At the r2SCAN level, In₅PtBa (P4/mmm, no. 123) shows a formation energy per atom of -0.48 eV atom⁻¹.